Simulation summary

r2SCAN+U run on nickel manganese oxide Ni2Mn3O8 (C2/m) finished: modulus of rigidity (G) = 81 GPa, E = 207 GPa